{"formula": "gas-phase conversion of Zn(C2H5)2 to Zn(SiCl3)(C2H5) via silylation by Si2Cl6 with release of SiCl3CH2CH3", "xc": "ωB97X-D3(BJ)", "length of the first reactant's zinc–carbon bond undergoing reaction [Å]": 1.96, "Zn–C Mayer bond order in the first reactant (reacting bond)": 0.97, "Zn Hirshfeld charge (first reactant) [e]": 0.48, "Si–Si distance of the second reactant's reacting bond [Å]": 2.31, "Si-Si Mayer bond order (reacting bond, second reactant)": 0.90, "q_Hirshfeld(Si) at the reaction site in reactant 2 [e]": 0.24}